BeP2 (#15), Sb dopant on a P site (SbP) (site 2 of 5), 3.12% Sb
functional: DFT-HSE06
theoretical largest gap near EF: 1.485 eV
theoretical highest occupied to lowest unoccupied eigenvalue gap: 1.485 eV

NiTi (#11), (001)-oriented surface, 9.3 Å film
functional: DFT (LDA)
remark: doubtful: it includes the strain energy of another functional's geometry
E_surf: 2.02 J/m²

Ti3VSi8 (#5), Bi dopant on a Si site (Bi_Si) (site 5 of 6), 1 in 24
functional: SevenNet-0 (machine-learned potential)
substitution energy E_sub: 2.59 eV

Ba2Ga3Sn5 (#115), neutral Ba vacancy (VBa), 30-atom cell
functional: HISS
near-Fermi-level density of states (DOS, window half-width ≈ 0.4 eV): 0.333 states/eV per atom

Sc2Te3 (C2/m)
functional: DFT-HSE06
shortest interatomic distance: 2.907 Å

Mg2ZrPt9 (#123)
functional: OFR2
near-Fermi-level density of states (DOS, window half-width ≈ 0.4 eV): 0.701 states/eV per atom

Ag2SnSSe2 (#8), Hg dopant on an Ag site (HgAg), 1 in 12
functional: N12
remark: doubtful: it includes the strain energy of another functional's geometry
substitution energy E_sub: 0.27 eV

AlB5N6 (C2), (100) surface, 4.0 Å film
functional: DFT-PBEsol
E_surf: 2.72 J/m²